Simulation summary

ordered Ge₀.₂Si₀.₈C (#5), neutral Vac_C (site 3 of 3), 40-atom cell, chemical potentials of the pure elements; BLYP (remark: doubtful: it includes the strain energy of another functional's geometry); energy of formation: 3.13 eV
WTaGeSi₃ (#99), neutral Si_Ge, calculated in a cell of 24 atoms; r²SCAN; average outward breathing displacement of the defect's nearest neighbours: -0.025 angstrom; maximum host-atom displacement: 0.034 angstrom
LaY4Al2 (R-3m), (10-11) surface, 4.5 Å film; r²SCAN; nearest-neighbor distance averaged over all atoms: 3.010 angstrom; z_max − z_min of the slab's atomic positions: 3.866 angstrom; minimum interatomic distance: 2.939 angstrom
PbPtHf, (110) slab, ≈11 Å thick, Pb → Sn substitution at the outermost Pb sites; SOGGA; workfunction: 4.37 eV
MnLa₄OSe₆ (#186); PBEsol+DMFT; largest local d moment surviving at long times in the paramagnet: 4.771 μB; largest instantaneous d-electron local moment: 4.796 μB
AlCuCo (#11), neutral Vac_Co, calculated in a cell of 24 atoms; r²SCAN; density of states within about 0.4 eV of the Fermi energy: 0.454 states/eV per atom; spin polarization around the Fermi energy: -43.08 %; total spin moment per cell: 11.58 μB; maximum local spin moment: 1.831 μB
NbTiHfN₃ (#156), B_N (next to 3 Hf and 3 Nb), site fraction 1/27; HSE06 (remark: doubtful: the result may have an error that comes from the set-up or the analysis); density of states within about 0.4 eV of the Fermi energy: 0.274 states/eV per atom
Sn₃Rh₉Y₃Si₂ (#189), neutral Vac_Rh (12-fold site), calculated in a cell of 34 atoms; r²SCAN; density of states within about 0.4 eV of the Fermi energy: 0.312 states/eV per atom